{"compound": "NiAs-type SnCu", "system": "Sn-site Ni, 1/16 substitution", "method": "HISS", "density of states within about 0.4 eV of the Fermi level [states/eV per atom]": 0.271}
{"compound": "Ba2MgPtO6", "space_group": "Fm-3m, #225", "method": "GGA-PBEsol", "density of states within about 0.4 eV of the Fermi level [states/eV per atom]": 0.630}
{"compound": "ζ-Fe2N-type W2C", "system": "C-site Si, 1/8 substitution", "method": "MS2", "density of states within about 0.4 eV of the Fermi level [states/eV per atom]": 0.494}
{"compound": "MgLa2Sn9", "space_group": "P4/mmm, #123", "system": "Sn-site Ga (site 3 of 4), 1/18 substitution", "method": "HSE12s", "density of states within about 0.4 eV of the Fermi level [states/eV per atom]": 0.431}
{"compound": "TiNbAl2", "space_group": "P4/mmm", "system": "neutral Al vacancy, 32-atom cell", "method": "HSE06 hybrid DFT", "density of states within about 0.4 eV of the Fermi level [states/eV per atom]": 0.477}
{"compound": "NaRuBi2O6", "space_group": "R3", "system": "neutral Bi vacancy (site 1 of 2), 30-atom cell", "method": "HSE06 hybrid DFT", "density of states within about 0.4 eV of the Fermi level [states/eV per atom]": 0.365}
{"compound": "SrCa3Mg4", "space_group": "P4/mmm", "method": "optB88-vdW", "density of states within about 0.4 eV of the Fermi level [states/eV per atom]": 0.836}
{"compound": "MgScPtCu", "space_group": "F-43m, #216", "method": "GAM", "density of states within about 0.4 eV of the Fermi level [states/eV per atom]": 0.620}
{"compound": "AgCuNiSn", "space_group": "Ama2", "system": "Au substituting for Cu, 1 in 8", "method": "r2SCAN-L", "density of states within about 0.4 eV of the Fermi level [states/eV per atom]": 0.433}
{"compound": "BaSr4Ca4", "space_group": "I4/mmm, #139", "system": "neutral antisite Ba on the Ca sublattice, 27-atom simulation cell", "method": "HSE06 hybrid DFT", "density of states within about 0.4 eV of the Fermi level [states/eV per atom]": 1.002}
{"compound": "VMoIr6", "space_group": "P-6m2", "system": "neutral O interstitial, 24-atom cell", "method": "r2SCAN meta-GGA", "density of states within about 0.4 eV of the Fermi level [states/eV per atom]": 0.508}
{"compound": "YSc7", "space_group": "Fm-3m, #225", "system": "Y-site Zr, 1/4 substitution", "method": "DFT-LDA", "density of states within about 0.4 eV of the Fermi level [states/eV per atom]": 1.845}
{"compound": "Sc3RhAl3Si2", "space_group": "P-62m, #189", "system": "Al-site Zn, 1/9 substitution", "method": "r2SCAN+SOC", "density of states within about 0.4 eV of the Fermi level [states/eV per atom]": 0.302}
{"compound": "ZrPd12Bi3", "space_group": "P4/mmm, #123", "system": "neutral Kr interstitial, 32-atom simulation cell", "method": "HISS", "remark": "doubtful: the average over energy may be far from the value at the Fermi level itself, and can even change the other way", "density of states within about 0.4 eV of the Fermi level [states/eV per atom]": 0.329}
{"compound": "BaZn2Al", "space_group": "R3m, #160", "system": "neutral Ba vacancy, 32-atom simulation cell", "method": "WC", "density of states within about 0.4 eV of the Fermi level [states/eV per atom]": 0.558}
{"compound": "Sr8Pd5Au", "space_group": "I-4, #82", "system": "Pd-site Ag (site 1 of 2), 20% Ag substitution", "method": "GGA-PBEsol", "density of states within about 0.4 eV of the Fermi level [states/eV per atom]": 0.479}